- isolated neutral Ag–Au diatomic system, lowest-energy state found, ratio of the interatomic potential to the unscreened nuclear repulsion: scalar-relativistic r²SCAN (remark: not checked against measurements) screening function Φ(R = 1.5 Å) 0.000921, screening function Φ(R = 1.6 Å) 0.000610, screening function Φ(R = 1.8 Å) 0.000224, screening function Φ(R = 2 Å) 3.02e-05, screening function Φ(R = 2.2 Å) -6.1e-05, screening function Φ(R = 2.4 Å) -9.84e-05